Calculated properties

rutile titania, Pt at the Ti position by DD-RSH-CAM (remark: spin-orbit coupling matters here, and is left out; less sure for a partly filled d or f shell; a charge may not be stable) → E(+2/+1) - E_VBM 0.90 eV, E_CBM - E(+2/+1) 3.18 eV, E(+1/0) - E_VBM 1.04 eV, donor ionization energy (+1/0) 3.03 eV
the gas-phase dissociative ionization e⁻ + Ga(MeCp)Me2 → Ga(MeCp)Me + CH3⁺ + 2 e⁻ by PBE0-D3(BJ)//ωB97X-D3(BJ) (remark: not checked against measurements) → 0 K thermochemical limit for the reaction 13.05 eV
atomic O adsorbed on Rh(111) precovered with 1.9 (EtCp) per nm², 1.57 nm² cell by rev-vdW-DF2 (remark: this method missed its lab check on clean surfaces) → E_f (vs. H₂O(g), H₂(g)) 0.26 eV
Rh + Lu system (two neutral atoms in free space), lowest-energy state found, zero impact parameter, as a function of c.m. collision energy by scalar-relativistic Hartree-Fock (remark: not checked against measurements) → apsis of the collision at 1 eV 1.941 Å, apsis of the collision at 3 eV 1.799 Å, apsis of the collision at 10 eV 1.598 Å, apsis of the collision at 30 eV 1.393 Å, apsis of the collision at 100 eV 1.152 Å, apsis of the collision at 300 eV 0.934 Å
HZO [No. 7], Zr vacancy complexed with an O vacancy, polar orthorhombic phase, Hf and Zr in alternate (001) planes, charge -3, spin 1/2, on the O site with 1 Hf and 2 Zr at a mean 2.11 Å, about C1 symmetry, nucleus: O with 2 Hf at 2.13 to 2.22 Å and 2 Zr at 2.13 to 2.33 Å, 2.13 Å from the atom with the most spin by HSE06 → PAW-sphere p spin population of the atom 0.019 electrons
CH₂C(O)CHCHC(CC)CC* + O* → CH₂C(O)CHCC(CC)CC* + OH* on Ru(10-11) by RPBE//rev-vdW-DF2 → activation energy relative to the separately adsorbed reactants 2.18 eV
bare W(110) surface, trichloro(cyclopentadienyl)hafnium adsorbed on a full inhibitor layer of butanethiol (bound by BuSH → C4H9* + S* + ½ H2; 2.7 per nm²), 1.48 nm² supercell by r2SCAN+rVV10 → closest Hf···H contact, Hf of the molecule to H of an inhibitor 3.25 Å, z-position of the precursor Hf relative to the top heavy atom of the undisturbed layer 1.8 Å, Q_Bader(adsorbate) -0.01 e
2-atom ruthenium cluster on an unsupported MoS₂ monolayer with one out of 16 upper-layer S atoms missing, lowest-energy structure found, unreacted with the surface by PBEsol (remark: the same calculation in r2SCAN+rVV10 missed its lab check; each separated part has a vacancy of its own; a cluster changed between flat and heaped in this method; the heaped form may be barely stable, or a saddle) → cluster binding energy per atom vs. separated adatoms on the surface (positive = bound) -0.06 eV, energy required to detach a single atom from the cluster onto the bare surface as an isolated adatom -0.12 eV